Simulation summary

Calculations on an N atom (bonded to 3 C, and to Hf of the surface) of intact adsorbed NEt3 on amorphous HfO2 with 6.7 OH per nm² (coverage 0.84 per nm²) with r²SCAN+rVV10 (remark: one small patch, and a learned potential made the glass) yield a length of the shortest nitrogen–carbon bond of 1.48 Å, a longest N–C bond length of 1.49 Å, a r(N_ads–Hf_surf) of 2.78 Å and a perpendicular height above the outermost heavy atom of the adsorbate-free substrate of -0.9 Å. Calculations on an N atom (in C6H20HfN3O3Sn; bonded to 2 C and Hf; one of 2 alike) of the adsorbed product of the step Sn-O-H* + Hf(NMe2)4 → Sn-O-Hf(NMe2)3* + HNMe2 (earlier: SnCl4 binds at O-H and loses Cl as HCl, then H2O replaces the grafted group's Cl with OH, releasing HCl (three times)) on SiO2(101) (α-cristobalite, single SiOH: 4.9 nm⁻²) (surface coverage 0.61 nm⁻²) with r²SCAN+rVV10 (remark: the product may have lower forms) yield a length of the shortest nitrogen–carbon bond of 1.44 Å, a longest N–C bond length of 1.46 Å, a N–Hf bond length of 2.04 Å and a perpendicular height above the outermost heavy atom of the adsorbate-free substrate of 3.5 Å. Calculations on an N atom (in C6H16NSi; bonded to 2 C and Si, and to Ga of the surface) of reacted SiH3(NiPr2) (split into C6H16NSi (on Ga and O) and H (on Zn)) on bare amorphous InGaZnO4 (coverage 0.86 per nm²) with r²SCAN+rVV10 (remark: one small patch, and a learned potential made the glass; other products may be lower) yield a length of the shortest nitrogen–carbon bond of 1.54 Å, a longest N–C bond length of 1.55 Å, a N–Si bond length of 1.85 Å, a r(N_ads–Ga_surf) of 2.03 Å and a perpendicular height above the outermost heavy atom of the adsorbate-free substrate of 0.6 Å.